Computed values

We ran PBEsol on HSE06 geometries on the vacancy–vacancy complex (V$_\text{C}$–V$_\text{Si}$) in β-SiC (3C polytype, charge +1, spin 3/2, about C3v symmetry, nucleus: Si with 4 C at 1.88 to 1.89 Å, 4.61 Å from the atom with the most spin, mean of 3 alike) (remark: a state with opposed spins is lower; not HSE06's ground state) and found that its integrated spin magnetization in the atom's Voronoi volume is 0.008 electrons.
When Ge on Si's site next to interstitial C in diamond cubic Si (Fd-3m) (charge +1, spin 1/2, about Cs symmetry, nucleus: Ge with 4 Si at 2.41 to 2.50 Å, part of the defect, 3.81 Å from the atom with the most spin) is calculated with DD-PBE0 on HSE06 geometries (remark: sensitive to the k-mesh), the integrated spin magnetization in the atom's Voronoi volume is 0.001 electrons.
We ran HSE06 on the C–C complex (C$_\text{N}$–C$_\text{N}$) in β-Si$_{3}$N$_{4}$ (P6$_{3}$/m) (charge -1, spin 1/2, on the N site with 3 Si at a mean 1.73 Å and the N site with 3 Si at a mean 1.73 Å, about C3h symmetry, nucleus: Si with 3 N at 1.74 to 1.76 Å and 1 C at 1.78 Å, 1.78 Å from the atom with the most spin, mean of 6 alike) (remark: this charge is never the stable one) and found that its integrated spin magnetization in the atom's Voronoi volume is 0.013 electrons, its l = 0 projected spin population in the atom's PAW sphere is -0.002 electrons and its integrated d spin density inside the atomic PAW sphere is 0.007 electrons.
We ran HSE06 on the C–N complex (C$_\text{O}$–N$_\text{O}$) in m-HfO$_{2}$ (charge 0, spin 1/2, on the O site with 4 Hf at a mean 2.20 Å and the O site with 3 Hf at a mean 2.08 Å, about C1 symmetry, nucleus: Hf with 6 O at 2.05 to 2.25 Å and 1 N at 2.55 Å, 3.87 Å from the atom with the most spin) (remark: this charge is never the stable one) and found that its integrated spin magnetization in the atom's Voronoi volume is 0.015 electrons, its p-projected spin magnetization within the atom's PAW sphere is 0.001 electrons and its integrated d spin density inside the atomic PAW sphere is 0.011 electrons.
We ran PBEsol on HSE06 geometries on Al on Si's site next to interstitial F in α-quartz SiO2 (P3221) (charge +1, spin 1/2, about C1 symmetry, nucleus: F with 1 O at 1.41 Å, part of the defect, 2.98 Å from the atom with the most spin) (remark: a lower, rearranged state exists; HSE06, which gave the structure, may spread the hole too far) and found that its integrated spin magnetization in the atom's Voronoi volume is -0.001 electrons.